Simulation summary

HSE06 hybrid DFT gives In5AlP4Sb2 (Cm) (-0.5% uniaxial strain along [010]) a calculated E_g of 0.43 eV.
DFT-LDA predicts that C4H2N2Se4 (P21/c) (at 4.5 GPa) has an average volume per atom of 12.3 Å3/atom.
PET-OMat-S (machine-learned potential) gives orthorhombic Ti2Ta2CoAl7 (#44) (-1% biaxial strain in the (001) plane) a strain-induced change in total energy of 2.083 meV/atom and a mean in-plane stress σ_∥ (positive = tensile) of -2.228 GPa.
DFT (PBEsol) gives cubic Cs2PdH6 (#225) (on the lattice of Rb2PdH6) a modulus of rigidity (Hill average) of 4.79 GPa, a Hill-averaged Young's modulus of 13.50 GPa, a C11 of 30.78 GPa, a C12 of 22.03 GPa and a C44 of 5.08 GPa.